compound & space group & case & functional & result \\
\hline
rhombohedral Ge2 Mg1 O6 Zn1 & R3, #146 & -1.6% axial strain in the [112̄0] direction & PBE+D3(BJ) & energy relative to the unstrained cell 2.178 meV/atom; uniaxial stress, positive in tension -4.158 GPa \\
Na4AgCl5 & Immm & -0.5% uniaxial strain along [010] & LDA & calculated band gap 2.36 eV \\